{"formula": "α-cristobalite SiO2(101) slab bearing 4.9 single silanols (≡Si-OH) per square nanometer of surface", "case": "band of the bend of OH bonded to Si (mixed with the motion of the slab's own bonds; the lower in wavenumber of 2 such; 2 modes per cell) at the reacting site after the step O-SiMe3* + ZrCl4 → O-ZrCl3* + SiMe3Cl (earlier: SiMe3(NMe2) binds at O-H and loses NMe2 as HNMe2), lateral cell size 1.6 nm²", "xc": "r2SCAN+rVV10", "remark": "not checked against measurements; the product may have lower forms; less sure, as it couples to atoms that were held", "out-of-plane IR intensity per cell [km/mol]": 110}